Computed values

When the (110) Cd4SeS3 surface in Pmn21, No. 31 is calculated with r2SCAN+rVV10, the surface energy γ is 0.52 J/m^2.